Calculated properties

DFT (PBEsol) gives P_Rh in cubic Rh (Fm-3m) (remark: this method missed its lab check) a change in formation energy at a hydrostatic volume change of -1.5% of -51 meV, a change in formation energy at a hydrostatic volume change of +1.5% of 45 meV, a change in formation energy at -2% biaxial strain in the (111) plane of -146 meV, a change in formation energy at +2% biaxial strain in the (111) plane of 37 meV, a change in formation energy at -1% strain under uniaxial stress along [100] of -22 meV and a change in formation energy at +1% strain under uniaxial stress along [100] of 3 meV. r2SCAN-D4//ωB97X-D3(BJ) gives the gas-phase dissociative electron attachment e⁻ + ZnEt(NEtMe) → ZnEt + NEtMe⁻ (remark: not checked against measurements) a thermochemical threshold energy at 0 K of 2.24 eV. HSE06 hybrid DFT predicts that Cu_Si in quartz (SiO₂) (P3₂21) (charge -1, spin 1, about C2 symmetry, nucleus: O with 2 Si at 1.60 to 1.62 Å, 4.33 Å from the atom with the most spin, mean of 2 alike) has an isotropic ¹⁷O hyperfine coupling a of -3.15 MHz, an axial ¹⁷O hyperfine coupling b (A∥ = a + 2b) of -0.74 MHz, a quadrupole coupling eQVzz/h of ¹⁷O of -5.45 MHz, a field-gradient asymmetry η of 0.17, a net spin on the atom (in its Voronoi cell) of 0.008 electrons and a net s spin on the atom (in its PAW sphere) of 0.001 electrons. r2SCAN meta-GGA gives a Ga atom (bonded to 4 O; 3.41 Å from the defect) at an O vacancy holding two H (charge 0; as two H on metals; the missing O was bonded to 3 In and 1 Ga; nearest metals Ga at 1.9 Å, In at 2.3 Å, In at 2.4 Å, In at 2.8 Å and In at 3.6 Å) in low-density a-InGaZnO₄ (ρ = 5.53 g/cm³) (remark: not checked against measurements; a learned potential made the glass; includes a lasting rearrangement of the glass; with the core hole its sign may differ) an initial-state Ga 1s binding-energy shift (relative to its element's mean in the defect-free film) of 0.30 eV and an initial-state Ga 1s binding-energy shift (relative to the same atom without the defect) of -0.02 eV. PBEsol + transition-state theory with r2SCAN vibrations gives the Si vacancy on Lu-terminated CrB-type LuSi(010) (ideal cut, lowest-energy termination) (remark: the same calculation in r2SCAN missed its lab check on pure metals' adatoms; uses lower magnetic states in which it wasn't relaxed; this ideal face wouldn't be stable in equilibrium) a log10 of the defect's own diffusion coefficient in cm²/s at 300 °C (along [001]) of -26.6, a log10 of the surface mass-transport diffusivity δD in cm³/s at 100 °C (along [001], stoichiometric crystal) of -71.5, a log10 of the surface mass-transport diffusivity δD in cm³/s at 300 °C (along [001], stoichiometric crystal) of -49.1 and a log10 of the surface mass-transport diffusivity δD in cm³/s at 400 °C (along [001], stoichiometric crystal) of -42.9. CCSD(T)//ωB97X-D3(BJ) gives the gas-phase dissociative ionization e⁻ + VO(OiPr) → V(OiPr)⁺ + O + 2 e⁻ (remark: not checked against measurements; some of this molecule's thresholds have a large triples correction) a thermochemical threshold energy at 0 K of 12.95 eV. scalar-relativistic ωB97M-V predicts that the Xe + W system (two neutral atoms in free space) (state: lowest found, energy reference: free atoms) (remark: not checked against measurements; lacks spin-orbit coupling, which matters here) has an interaction energy (2 Å apart) of 6.310 eV, an interaction energy (2.2 Å apart) of 2.846 eV, an interaction energy (2.4 Å apart) of 1.319 eV, an interaction energy (2.6 Å apart) of 0.672 eV, an interaction energy (2.8 Å apart) of 0.299 eV and an interaction energy (3 Å apart) of 0.133 eV. HSE06 on r2SCAN geometries predicts that an O atom (bonded to 3 In; 3.57 Å from the defect) at an O vacancy holding two H (charge +2; as one H on metal and a hydroxyl; the missing O was bonded to 2 In, 1 Ga and 1 Zn; nearest metals Ga at 1.9 Å, Zn at 2.4 Å, In at 2.7 Å, In at 3.0 Å and In at 3.7 Å) in amorphous In-Ga-Zn oxide (In:Ga:Zn = 3:2:1) (remark: such values missed their lab check; a learned potential made the glass) has a quadrupole coupling C_Q of ¹⁷O of 4.79 MHz. optB88-vdW//rev-vdW-DF2 predicts that the reaction ScCp3* → Sc(cyclo[CCHCHCHCH])Cp2* + H* on Al/Sc-terminated Al3Sc(111) (remark: this method puts whole depositions too far uphill; the surface itself rearranges) has a reaction energy (each species adsorbed separately) of -0.93 eV. DFT (PBEsol) predicts that CdZrO₃ (ilmenite type) (under stress-free conditions) (remark: not checked against measurements; the ilmenite-type cell's phonons weren't tested) has an energy relative to the perovskite phase of -19.5 meV per formula unit. harmonic transition-state theory on RPBE//rev-vdW-DF2 gives the dissociation step *CHCCCHO → *CCCHO + *CH on the (110) facet of Mo a log10 of the forward rate constant in s⁻¹ (200 °C) of 5.6, a log10 of the forward rate constant in s⁻¹ (300 °C) of 6.9, a log10 of the forward rate constant in s⁻¹ (400 °C) of 7.8 and a log10 of the backward rate constant in s⁻¹ (300 °C, per site at unit coverages) of 2.0. r2SCAN meta-GGA predicts that polar orthorhombic (Pca21) HfO2 with Gd on 6.25% of the cation sites and compensating vacancies on 1.56% of the O sites ((111) film at -2% biaxial strain, one quasi-random Hf30Gd2O63 cell, single domain, axis 1 the long one and 3 along the polarization as counted from fluorite) (remark: not checked against measurements) has a piezoelectric constant e33 of -1.49 C/m², a piezoelectric constant e31 of -1.17 C/m², a piezoelectric constant e32 of -1.45 C/m², a piezoelectric constant e15 of -0.16 C/m² and a piezoelectric constant e24 of 0.69 C/m².